Simulation summary

Q: What does PBEsol give for AlSc4N5 (I4/m) (+1.5% uniaxial strain along [001], other dimensions held) (remark: doubtful: the gap is so narrow that the bands may be inverted)?
A: The electron band mass is 0.25 m₀.

Task: estimate the LDA result for scheelite-type NaO4I (I41/a) (-1.5% biaxial strain in the (001) plane).
Answer: electron band mass 0.50 m₀

Task: estimate the PBE result for Sr3Ti2SnO9 (P4/mmm) (+1.2% uniaxial strain along [100]).
Answer: electron band mass 0.65 m₀

Task: estimate the GFN1-xTB (tight binding) result for Ge2Si (Imm2) (remark: doubtful).
Answer: electron band mass 0.29 m₀

Task: estimate the rev-vdW-DF2 result for β-tin(II) selenide (remark: doubtful: the gap is so narrow that the bands may be inverted).
Answer: electron band mass 0.19 m₀

Task: estimate the TASK result for ScInN2 (P3m1) (at 5 GPa).
Answer: electron band mass 0.24 m₀

Task: estimate the PBEsol result for SrPbHf2O6 (P4/mmm) (remark: doubtful).
Answer: electron band mass 0.46 m₀

Q: What does SCAN give for CrI2 (chromium diiodide) (P21) (+3% biaxial strain in the (010) plane) (remark: doubtful)?
A: The electron band mass is 1.36 m₀.

Task: estimate the PBEsol result for BaSnHf2O6 (Pmm2) (+0.8% biaxial strain in the (001) plane).
Answer: electron band mass 0.91 m₀

Q: What does PBE give for Al3AsSb2 (Cm)?
A: The electron band mass is 0.11 m₀.

Task: estimate the PBEsol result for GaAlNP (Cm) (-3% biaxial strain in the (010) plane).
Answer: electron band mass 0.18 m₀

Task: estimate the PBE result for RbO3Br (R3m).
Answer: electron band mass 0.89 m₀

Task: estimate the PBE result for HfGeO4 (hafnium germanate) (I41md).
Answer: electron band mass 0.33 m₀

Q: What does r2SCAN give for Cu2ScAlO4 (C2/m)?
A: The electron band mass is 0.67 m₀.

Task: estimate the PW91 result for ZrSiO4 (P21) (on the lattice of ZrTiO4).
Answer: electron band mass 1.45 m₀

Q: What does PBEsol give for CaPbTi2O6 (Pmm2) (remark: doubtful)?
A: The electron band mass is 0.81 m₀.

Task: estimate the PBEsol result for cubic barium dichloride (Fm-3m) (remark: doubtful).
Answer: electron band mass 0.89 m₀

Task: estimate the LDA result for NaLiTaVO6 (R3) (-2.4% biaxial strain in the (11-20) plane).
Answer: electron band mass 1.25 m₀

Task: estimate the r2SCAN result for Sn9Pb3O16 (C222).
Answer: electron band mass 0.31 m₀

Q: What does PBEsol give for BaCaZr2O6 (P4/mmm)?
A: The electron band mass is 0.47 m₀.

Q: What does PBEsol give for GeZrTi2O8 (Imm2)?
A: The electron band mass is 0.88 m₀.

Q: What does rev-vdW-DF2 give for Ge2Sc2S5 (P-3m1)?
A: The electron band mass is 0.38 m₀.

Task: estimate the rVV10 result for Ge3HfSn2O9 (P4mm).
Answer: electron band mass 0.51 m₀

Task: estimate the LAK result for Ba3SrNb2O9 (P63/mmc) (remark: doubtful).
Answer: electron band mass 1.17 m₀